Calculated properties

Within HISS, TiTaGaC (titanium tantalum gallium carbide) (P-3m1) (under biaxial strain of +1.5% in the (0001) plane) is found to have a calculated VBM–CBM gap of 0.0 eV.
ZnAt₂ (P4₂/nmc) was studied in PET-MAD-S 1.6+D3(BJ) (machine-learned potential), where its volume per atom equals 38 Å³ per atom.
PtPd3Mn4 (I4/mmm) (-1.2% uniaxial strain along [100]) was studied in GGA-PBEsol, where its density of electronic states g(E) within roughly 0.4 eV on either side of the Fermi level equals 0.565 states/eV per atom, its Γ-point frequency of the computational cell's topmost phonon branch equals 250.8 cm-1, its maximum spin magnetic moment on a single atom equals 3.638 μB, its E(ε) − E(0) equals 0.940 meV atom⁻¹ and its uniaxial stress σ (positive in tension) equals -1.782 GPa.
Within r²SCAN, LiCaAs (P63/mmc) is found to have a density ρ of 3.264 g/cm^3, an average distance from each atom to its closest neighbor of 2.726 Å, a lattice parameter a of 4.359 Å, a unit-cell parameter c of 7.538 Å and a mean bond length between the Ca site and its 12 nearest neighbours of 3.144 Å.
Within MN15-L, the Nb-W-Cu-Al compound NbWCuAl₃ (R3m) is found to have a density of electronic states g(E) within roughly 0.2 eV on either side of the Fermi level of 0.281 states/eV per atom.
Within WC, the Zr-Ni-Ga compound Zr₄NiGa (I422) is found to have a density of electronic states g(E) within roughly 0.2 eV on either side of the Fermi level of 1.169 states/eV per atom.
Within r²SCAN, Ga₂Al₂PAs₃ (Fmm2) ((001)-plane biaxial strain: +1.5%, cell clamped out of plane) is found to have a minimum optical phonon frequency ω_min at the Γ point (imaginary modes negative) of 99.85 cm-1, an average high-frequency dielectric constant of 9.574 and an isotropically averaged refractive index n(λ → ∞) of 3.094.
SrZrP₂O₈ (C2/m) was studied in r2SCAN+D3(BJ), where its electron band mass equals 1.91 mₑ.